First-principles data

Calculations on the etch step (*O)3TiF + H2O(g) → (*O)2TiF(OH)···*OH (H2O adding across the Ti-O back bond; Ti in place of the reacting Si atom) on α-cristobalite SiO2(101) with 4.9 single silanols per nm² (1.63 nm² cell) with rev-vdW-DF2//r2SCAN+rVV10 (remark: r2SCAN+rVV10 missed its lab check on barriers) yield an activation energy Ea with respect to the adsorbed reactant state of 0.67 eV, a transition-state energy relative to the separated reactants of 0.07 eV and an activation energy of the reverse reaction of 0.14 eV.
Calculations on the reaction GeH2C4H9* → GeH2* + H* + CH2C(CH3)2(g) (β-hydride elimination; the group's β H atom goes to a surface Si atom that is three or more bonds from its site) at the two atoms of one dimer (Si-GeH2C4H9 and Si-H) on otherwise clean Si(001)-2×1 (2.36 nm² cell) with rev-vdW-DF2//r2SCAN+rVV10 (remark: not checked against measurements; a lower path may exist; the saddle covers only part of the step) yield an energy barrier measured from the start of the path of 0.90 eV, a reverse barrier from the adsorbed products of 0.06 eV and an overall energy barrier including desorption (largest rise from any state to a later one) of 1.92 eV.